According to SevenNet-0+D3(BJ) (machine-learned potential), Sc3In2AlN6 (C2/m) has a Voigt–Reuss–Hill shear modulus of 93.02 GPa, a modulus of elasticity (Hill average) of 242.3 GPa, a Hill-averaged Poisson ratio of 0.303, a polycrystalline P-wave velocity of 7.476 km s⁻¹, a shear sound speed (polycrystalline) of 3.978 km s⁻¹ and a θD from the mean sound velocity of 591.5 K.
At the MACE-MPA-0 (machine-learned potential) level, Ag3Cu3Sn2 (Pmm2, no. 25) shows a Voigt–Reuss–Hill shear modulus of 22.30 GPa and a modulus of elasticity (Hill average) of 61.17 GPa.